Simulation summary

| crystal | case | functional | remark | result |
|---|---|---|---|---|
| amorphous ternary oxide containing indium and zinc in a mole ratio of 1 to 2 | O atom (neighbours In at 2.10 Å (which has 5 O), In at 2.16 Å (5 O), In at 2.20 Å (5 O), In at 2.62 Å (6 O); 2.66 Å from the defect) at an O vacancy holding one H (charge +1; as H on metal; the missing O was bonded to 2 In and 2 Zn; nearest metals Zn at 2.0 Å, In at 2.1 Å, Zn at 2.1 Å, In at 2.5 Å and Zn at 2.9 Å) | HSE06 on r2SCAN geometries | such values missed their lab check; a learned potential made the glass | oxygen-17 quadrupolar coupling C_Q -1.91 MHz; EFG asymmetry parameter η 0.66 |
| amorphous indium gallium zinc oxide with an atomic ratio of In:Ga:Zn = 1:4:1 | O atom (bonded to 2 Ga and 1 Zn; 1.97 Å from the defect) at an O vacancy holding two H (charge +2; as one H on metal and a hydroxyl; the missing O was bonded to 2 Ga and 1 Zn; nearest metals Ga at 1.9 Å, Ga at 2.2 Å, Zn at 2.6 Å, Ga at 3.0 Å and Ga at 3.6 Å) | LAK on r2SCAN geometries | such values missed their lab check; a learned potential made the glass | oxygen-17 quadrupolar coupling C_Q 4.31 MHz |